Calculated properties

Within LAK on r2SCAN geometries, an In atom (bonded to 5 O; 2.57 Å from the defect) at an O vacancy holding two H (charge +2; as one H on metal and a hydroxyl; the missing O was bonded to 3 Zn; nearest metals Zn at 1.8 Å, Zn at 2.2 Å, Zn at 2.5 Å, Zn at 3.2 Å and In at 3.7 Å) in a-InGaZnO4 obtained at a quenching rate of 270 K ps⁻¹ (remark: such values missed their lab check, which had only other elements; a learned potential made the glass) is found to have a C_Q(¹¹⁵In) of -192 MHz.